Computed values

1. yttrium palladium gallium germanide Y₃Pd₂Ga₃Ge (P6̄2m, no. 189), (101̄0) face, 19.1 Å film: DFT (LDA) density of states within about 0.2 eV of the Fermi energy 0.462 states/eV per atom
2. Ca2Cu3Zn (P63/mmc), (10-10) surface, 13.8 Å film: WC density of states within about 0.2 eV of the Fermi energy 0.532 states/eV per atom
3. TaNb2Co9 (R-3m), (0001) surface, 6.2 Å film: DFT-PBEsol density of states within about 0.2 eV of the Fermi energy 1.098 states/eV per atom, spin polarisation of the electronic states near the Fermi level -68.02 %, maximum spin magnetic moment on a single atom 0.983 μB
4. tantalum tungsten nitride TaWN (P4/nmm, no. 129), (100) face, 7.7 Å film: rev-vdW-DF2 (remark: doubtful) density of states within about 0.2 eV of the Fermi energy 0.617 states/eV per atom
5. magnesium lanthanum palladium germanide MgLaPd₂Ge₂, (101̄0) slab, about 8 Å thick (on the ordered crystal's own axes), with Ni for the outermost Pd: TM density of states within about 0.2 eV of the Fermi energy 0.541 states/eV per atom
6. Hf-Pd-Cu compound Hf₂PdCu₂ (P4/mbm, no. 127): r2SCAN+SOC density of states within about 0.2 eV of the Fermi energy 0.700 states/eV per atom
7. Ba-Y-Pt compound BaYPt₂ (P4/mmm, no. 123), (110) face, 5.0 Å film: DFT-PBEsol (remark: doubtful) density of states within about 0.2 eV of the Fermi energy 0.479 states/eV per atom
8. NbTa₂AsP₂ (Amm2, no. 38): DFT-r2SCAN density of states within about 0.2 eV of the Fermi energy 0.160 states/eV per atom
9. nickel bismuth selenide NiBiSe (P2₁3, no. 198), (001) face, 9.2 Å film: DFT-HSE06 density of states within about 0.2 eV of the Fermi energy 0.343 states/eV per atom
10. Ni3B (Cmcm), (100) surface, 5.4 Å film: HSEsol density of states within about 0.2 eV of the Fermi energy 0.415 states/eV per atom
11. Cr-Ir compound CrIr₅ (P6̄2m, no. 189): DFT-PBEsol density of states within about 0.2 eV of the Fermi energy 0.796 states/eV per atom, polycrystalline shear modulus in the Voigt-Reuss-Hill approximation 177.3 GPa, polycrystalline Young's modulus (Hill) 459.1 GPa, second-order elastic constant C11 651.6 GPa, second-order elastic constant C12 230.2 GPa, second-order elastic constant C13 224.4 GPa
12. W-Pt-Cu compound WPt₃Cu₂ (P4/mmm, no. 123), (101) face, 8.0 Å film: DFT-PBEsol density of states within about 0.2 eV of the Fermi energy 0.690 states/eV per atom
13. Ti-Pd-Ni-Au compound TiPdNiAu, (100) slab, about 8 Å thick: DFT-HSE06 density of states within about 0.2 eV of the Fermi energy 0.563 states/eV per atom
14. B2 AlOs(110) slab, 12.7 Å film: DFT-PBEsol density of states within about 0.2 eV of the Fermi energy 0.878 states/eV per atom
15. scandium zirconium sulfide ScZrS (P4/nmm, no. 129), (100) face, 5.4 Å film: AM05 density of states within about 0.2 eV of the Fermi energy 0.875 states/eV per atom
16. Zr-Nb compound Zr₂Nb, (100) slab, about 8 Å thick: DFT (LDA) density of states within about 0.2 eV of the Fermi energy 1.416 states/eV per atom
17. indium cobalt nickel antimonide In₂CoNiSb₂, (112̄0) slab, about 9 Å thick ({110} on the underlying cubic axes): DFT-PBEsol density of states within about 0.2 eV of the Fermi energy 0.627 states/eV per atom
18. nickel zinc germanide Ni₂Zn₂Ge (P3̄m1, no. 164), (101̄0) face, 10.2 Å film: DFT (LDA) density of states within about 0.2 eV of the Fermi energy 0.438 states/eV per atom
19. Zr-Ru-Zn compound Zr₂RuZn (P4/mmm, no. 123): r2SCAN+D3(BJ)-ATM density of states within about 0.2 eV of the Fermi energy 0.396 states/eV per atom
20. tantalum aluminum germanide Ta₄AlGe (I422, no. 97), (100) face, 6.2 Å film: DFT-PBEsol density of states within about 0.2 eV of the Fermi energy 1.123 states/eV per atom
21. Ag-Zn-Ga compound Ag₄Zn₂Ga₅ (C2/m, no. 12), (110) face, 8.7 Å film: MS-PBEl density of states within about 0.2 eV of the Fermi energy 0.284 states/eV per atom
22. Ti-Ni-Al compound TiNiAl₂ (P4/mmm, no. 123), (110) face, 10.0 Å film: MS1 density of states within about 0.2 eV of the Fermi energy 0.723 states/eV per atom
23. Ti4RhAg (P4/mmm), (110) surface, 4.2 Å film: DFT-HSE06 density of states within about 0.2 eV of the Fermi energy 0.983 states/eV per atom
24. Ru-Ni-Cu compound Ru₂Ni₃Cu₂ (R3m, no. 160), (112̄0) face, 3.9 Å film: DFT-r2SCAN density of states within about 0.2 eV of the Fermi energy 0.942 states/eV per atom, spin polarisation of the electronic states near the Fermi level -37.97 %, maximum spin magnetic moment on a single atom 0.879 μB
25. Y-Ru-Co compound Y₂RuCo (Fm3̄m, no. 225), (110) face, 7.1 Å film: DFT-PBEsol density of states within about 0.2 eV of the Fermi energy 1.297 states/eV per atom, spin polarisation of the electronic states near the Fermi level -51.53 %, maximum spin magnetic moment on a single atom 0.898 μB
26. Ti2MoC3 (Pnma), (001) surface, 4.6 Å film: HSEsol (remark: doubtful) density of states within about 0.2 eV of the Fermi energy 0.313 states/eV per atom
27. hafnium silicide Hf₃Si (Pm3̄m, no. 221), (111) face, 4.9 Å film: DFT-HSE06 density of states within about 0.2 eV of the Fermi energy 1.124 states/eV per atom
28. Ti-Ir-Rh compound Ti₄IrRh (P4/mmm, no. 123), (101) face, 5.8 Å film: DFT-PBEsol density of states within about 0.2 eV of the Fermi energy 1.063 states/eV per atom
29. Mg-Ag-In compound Mg₂Ag₂In (P4/mbm, no. 127), (100) face, 7.5 Å film: DFT-HSE06 (remark: doubtful) density of states within about 0.2 eV of the Fermi energy 0.355 states/eV per atom
30. Co2Ni2GeSi3 (Fmm2), (110) surface, 8.8 Å film: DFT-HSE06 density of states within about 0.2 eV of the Fermi energy 0.156 states/eV per atom, maximum spin magnetic moment on a single atom 1.555 μB
31. Sr-Mg-Cu compound SrMg₃Cu (P2₁/m, no. 11), (110) face, 8.1 Å film: DFT-PBEsol density of states within about 0.2 eV of the Fermi energy 0.614 states/eV per atom
32. In4SbTe3 (I4/mmm), (100) surface, 12.3 Å film: DFT (LDA) density of states within about 0.2 eV of the Fermi energy 0.377 states/eV per atom